CsNaPH (P3m1, No. 156), Mg atom occupying a Na lattice site (Mg_Na), 1/9 substitution / r2SCAN+D3(BJ) / net spin magnetisation per cell: 1 μB
chalcopyrite CuBSe2 (I-42d, No. 122), Mn atom occupying a B lattice site (Mn_B), 1/10 substitution / PBEsol / net spin magnetisation per cell: 4 μB / highest spin moment of any atom: 3.642 μB
Ca3SbBr3 (Pm-3m, No. 221), neutral native Sb interstitial (Sb_i), 28 atoms per supercell / PBEsol (remark: doubtful: the moment doesn't fit the electron count, so bands are partly filled on this k-mesh) / net spin magnetisation per cell: 0.852 μB / highest spin moment of any atom: 0.187 μB
stannite copper manganese tin selenide, Sb atom occupying a Sn lattice site (Sb_Sn), 1/4 substitution / HSE06 / net spin magnetisation per cell: 19.5 μB / highest spin moment of any atom: 4.502 μB
perovskite calcium titanium oxide (Pnma, No. 62), Ta atom occupying a Ti lattice site (Ta_Ti), 1/8 substitution / PBEsol (remark: doubtful) / net spin magnetisation per cell: 0.162 μB / highest spin moment of any atom: 0.021 μB
ordered inverse spinel magnesium orthotitanate, Ga atom occupying a Ti lattice site (Ga_Ti), 1/4 substitution / PBEsol / net spin magnetisation per cell: 0.994 μB / highest spin moment of any atom: 0.164 μB
Mg4Zn3O7 (R3, No. 146), Ag atom occupying a Zn lattice site (Ag_Zn), 1/6 substitution / PBEsol+SOC / net spin magnetisation per cell: 0.995 μB / highest spin moment of any atom: 0.382 μB / maximum absolute local orbital moment: 0.059 μB
BSiPN4 (R3, No. 146), neutral B monovacancy (V_B), 56 atoms per supercell / WC (remark: doubtful: the moment doesn't fit the electron count, so bands are partly filled on this k-mesh) / net spin magnetisation per cell: 2.859 μB / highest spin moment of any atom: 0.233 μB
KSrRhH6 (F-43m), neutral H interstitial, 36-atom cell / r²SCAN / net spin magnetisation per cell: 1 μB / highest spin moment of any atom: 0.223 μB
NaAlH4 (I41/a), neutral H vacancy, 60-atom cell / TASK / net spin magnetisation per cell: 1 μB / highest spin moment of any atom: 0.198 μB
ScSbO4 (I41md, No. 109), Sn atom occupying a Sb lattice site (Sn_Sb), 1/4 substitution / mBEEF / net spin magnetisation per cell: 0.928 μB / highest spin moment of any atom: 0.198 μB
corundum-type gallium(III) oxide, As atom occupying an O lattice site (As_O), 1/24 substitution / r²SCAN / net spin magnetisation per cell: 1 μB / highest spin moment of any atom: 0.317 μB
Ba3Ti2PbO9 (Amm2, No. 38), neutral Ba monovacancy (V_Ba) (site 2 of 2), 30 atoms per supercell / r2SCAN+rVV10 / net spin magnetisation per cell: 1.972 μB / highest spin moment of any atom: 0.410 μB
CaCr2Se4 (P2/m, No. 10), Ti atom occupying a Cr lattice site (Ti_Cr) (site 2 of 2), 1/8 substitution / r2SCAN+rVV10 / net spin magnetisation per cell: 22 μB / highest spin moment of any atom: 3.087 μB
Sn2Ge9Si (P3m1, No. 156), Ga atom occupying a Ge lattice site (Ga_Ge) (site 7 of 9), 1/36 substitution / r²SCAN (remark: doubtful) / net spin magnetisation per cell: 0.389 μB / highest spin moment of any atom: 0.019 μB
MgZnO2 (Cmmm, No. 65), N atom occupying an O lattice site (N_O) (site 3 of 4), 1/12 substitution / PBEsol (remark: doubtful: the moment doesn't fit the electron count, so bands are partly filled on this k-mesh) / net spin magnetisation per cell: 0.776 μB / highest spin moment of any atom: 0.293 μB